compound & symmetry & system & functional & remark & result \\
\hline
oxygen interstitial near the interface between orthorhombic Hf$_{0.5}$Zr$_{0.5}$O$_{2}$(100) and amorphous Al$_{2}$O$_{3}$ & - & 2.4 Å into the amorphous Al2O3 from interface 1, bonded to 4 Al at charge 0, bonded to 3 Al at charge -2, Fermi level at the VBM of orthorhombic Hf0.5Zr0.5O2, against O2 molecules & r²SCAN & one site in one model; not checked against measurements & formation energy (charge 0) 0.84 eV \\
the aqueous cleavage of the Ge-O bond of GeF3-OSi(OH)3 (a cluster model of a silicate of Ge) by HCl & - & 3 further explicit waters, etchant at 1 mol/L, its parts already together, associative path & LC-ωPBE-D3(BJ)/SMD//B3LYP-D4 & this method missed its lab check & Gibbs energy of the reactant complex relative to the separated reactants (25 °C) 16.2 kJ/mol; Gibbs energy of the first intermediate relative to the separated reactants (adduct, 25 °C) -32.6 kJ/mol; Gibbs energy of the second transition state relative to the separated reactants (Ge-O forms, 25 °C) -12.9 kJ/mol; Gibbs energy of the second intermediate relative to the separated reactants (adduct, 25 °C) -27.1 kJ/mol; Gibbs energy of the third intermediate relative to the separated reactants (adduct, 25 °C) -35.4 kJ/mol; Gibbs energy of the fourth intermediate relative to the separated reactants (adduct, 25 °C) -13.9 kJ/mol \\
monoclinic ZrO$_{2}$ & P2$_{1}$/c & indium at the zirconium position, charge 0, spin 1/2, about C1 symmetry, nucleus: Zr with 7 O at 2.06 to 2.28 Å, 2.13 Å from the atom with the most spin & PBEsol on HSE06 geometries & a lower, rearranged state exists; the isotropic part lacks core polarization & axial ⁹¹Zr hyperfine coupling b (A∥ = a + 2b) 0.28 MHz \\
gaseous Rh(CH3N(CH3)NH)(cod) & - & cod: 1,5-cyclooctadiene & ωB97X-D3(BJ) & - & dipole moment 2.50 D \\
CoAl & Pm-3m & under (123)[-1-11] shear, all other stress components relaxed & RPBE & - & true shear stress (at 21% shear strain) 9.80 GPa; true shear stress (at 24.5% shear strain) 10.2 GPa; true shear stress (at 28% shear strain) 10.8 GPa; true shear stress (at 31.5% shear strain) 11.2 GPa; true shear stress (at 35% shear strain) 11.3 GPa; true shear stress (at 38.5% shear strain) 11.2 GPa \\
hydrogenated amorphous silicon-carbon alloy (a-SiC:H) with 42 at.% H (model composition Si$_{40}$C$_{44}$H$_{60}$) & - & reaction Si-C + H2S → Si-SH + H-C of one molecule with one Si-C bond, lowest-lying among such bonds considered & PBE0-D3(BJ) on r²SCAN+rVV10 geometries & the same calculation in r2SCAN+rVV10 missed its lab check on reaction energies; the glass is a bond-switching model & reaction energy (from the free gas and the empty glass, negative if favourable) -1.21 eV \\
SiH$_{3}$SiH$_{2}$SiH$_{2}$ adsorbed on Ru/Si-terminated CsCl-type RuSi(110) precovered with 12.3 O per nm² & - & periodic surface cell of 0.97 square nanometres & RPBE//rev-vdW-DF2 & the same calculation in rev-vdW-DF2 missed its lab check on clean surfaces; the surface itself rearranges; the layer rearranges into a lower form than its reference; an adsorbate has partly split; the search may have missed a lower arrangement of the layer; may include a further rebuilding of the surface & change in adsorption energy from the clean surface (positive if weaker) 2.80 eV \\
Si & Fd-3m & Si-site Fe impurity at the 90-degree Shockley partial dislocation, Burgers vector 1/6⟨112⟩, line along ⟨110⟩, glide plane (111), core structure: glide set, with the single-period reconstruction, one defect per 15.4 Å of line & HSE06 on r²SCAN geometries & the same calculation in r2SCAN missed its lab check & binding energy to the dislocation (positive if they attract, Fermi level 0.1 eV above the valence band) 1.46 eV; binding energy to the dislocation (positive if they attract, Fermi level 0.98 eV above the valence band) 1.20 eV \\
clean NiSi(010) slab (Miller indices referred to the Pnma cell with b shortest) & - & C atom (bonded to H and 2 C, and to Si of the surface) of adsorbed MgCp2 (with a ligand detached from its metal), 0.89 nm⁻² coverage & RPBE ΔSCF on r²SCAN+rVV10 geometries & not checked against measurements; the thin slab distorts; the surface is metastable, as it has a lower form; partly dissociated, with a bond stretched by over 18%; at best metastable, as a reacted form is lower & core-level C 1s binding-energy shift (relative to C bonded to H, 2 C and Mg in gaseous MgCp2, after adding the adsorbate-free surface's work function) -0.99 eV \\
Hf at an Ru site in a-Ru$_{80}$P$_{20}$ & - & averaged over sites & PBEsol on r²SCAN geometries & the same calculation in r2SCAN missed its lab check; a learned potential made the glass; other atoms move most in some hops; some hops end in hardly any well; sites were chosen for an easy hop of the host's atom & activation energy of the vacancy hop relative to Ru's own (barrier difference less binding) -0.98 eV \\
Ru(0001) with no preadsorbed species & - & band of the in-plane vibration of H bonded to three Ru (2 modes per cell) at the reacting site after the step Pt(MeCp)Me3 → C9H15Pt* + H* (Pt(MeCp)Me3 dissociates at a C-H bond of the ring's methyl), slab model with a cell area of 1.0 nm² & r²SCAN+rVV10 & not checked against measurements; the product may have lower forms & infrared intensity (per cell, field normal to the surface) 0.6 km/mol \\
Rh(acac)(cod)/O$_{3}$/H$_{2}$ process for thermal Rh ALD on Rh(100) & - & doses: 10 Pa for 2 s then 100 Pa for 10 s then 100 Pa for 10 s, with 5 s purges, acac: acetylacetonate, cod: 1,5-cyclooctadiene & a mean-field microkinetic model on RPBE//rev-vdW-DF2 (worse than guessing on published processes) & this model missed its lab check; the model has no sink for the precursor's carbon, so any that stays limits growth; saturation is unsure, as dense layers rebuild the surface; etching; that may be false, as this functional puts deposition too far uphill; the outcome rests on a by-product's vapour pressure, which is very unsure; etching may be this functional's error & net Rh growth per cycle (400 °C) -2.5 atoms/nm² \\
gas-phase ion-pair formation e⁻ + InH(NMe2)2 → InH(NMe2)⁻ + NMe2⁺ (rearranged) + e⁻ & - & - & ωB97M-V//ωB97X-D3(BJ) & not checked against measurements & thermochemical threshold energy at 0 K 6.58 eV \\
4H-SiC & P6$_{3}$mc & magnesium at the silicon position next to magnesium at the silicon position, both on k sites of Si, spin moment 2 μB in charge state -2 and 1 μB in charge state -3 & DD-r²SCAN & the spin is unsure; the pair isn't bound at some charges; such values missed their lab check & emission width at 0 K (electron capture at charge -2) 0.43 eV; emission width at 0 K (hole capture at charge -3) 0.27 eV \\
beta-Ga$_{2}$O$_{3}$ & C2/m & gallium vacancy defect next to magnesium at the gallium position, Ga sites: CN = 4 to O, d$_{avg}$ = 1.84 Å, and CN = 4 to O, d$_{avg}$ = 1.84 Å, M = 2 μB (q = +2), 1 μB (q = +1) & r²SCAN & the same atoms are lower as another defect; one charge would lose its carrier to a band; from an extrapolated curve; such values missed their lab check & relaxation energy (charge +2, from the geometry of charge +1) 0.79 eV; Huang Rhys factor (charge +2, from the geometry of charge +1) 19 \\
SiO2 on 4H-SiC(11-20) & - & Si atom (bonded to 2 O at 1.62 to 1.74 Å and 2 C at 1.86 to 1.88 Å; 1.9 Å from the defect's centre; 0.7 Å into the 4H-SiC from the interface) at a C vacancy (charge 0; 0.8 Å into the 4H-SiC from the interface) in a stack & PBEsol ΔSCF on HSE06 geometries & atoms' shifts narrowly missed their lab check; one small model of the interface; atoms move off their sites; the frozen core made Si's shifts 12% too large in test molecules & core-level Si 2p binding-energy shift (relative to the same atom without the defect) 0.86 eV; initial-state part of the Si 2p shift (relative to the same atom without the defect) 0.73 eV; final-state (screening) part of the Si 2p shift (relative to the same atom without the defect) 0.13 eV \\